Calculated properties

Calculations on the complex formed by a substitutional Zn impurity at the Al site and a substitutional Li impurity at the Al site in wurtzite AlN (charge 0, spin 3/2, about Cs symmetry, nucleus: Al with 4 N at 1.87 to 1.89 Å, 1.89 Å from the atom with the most spin, mean of 2 alike, the higher in isotropic coupling's size of 2 such) with r2SCAN on HSE06 geometries (remark: the isotropic part lacks core polarization) yield an isotropic ²⁷Al HFCC of -9.03 MHz and a ²⁷Al dipolar hyperfine coupling b (A∥ = a_iso + 2b) of 0.30 MHz.